Compound; Case; Functional; Remark; C_Q (e²qQ/h) of ⁶⁷Zn [MHz]
amorphous InGaZnO₄ (a-InGaZnO₄); "Zn atom (bonded to 4 O; to 5 O without the defect; 2.59 Å from the defect) at an O vacancy (charge +2; the missing O was bonded to 2 In and 2 Zn; nearest metals Zn at 2.0 Å, In at 2.2 Å, In at 2.5 Å, Zn at 2.6 Å and Ga at 3.1 Å)"; LAK on r2SCAN geometries; "such values missed their lab check; a learned potential made the glass; includes a lasting rearrangement of the glass"; -15.4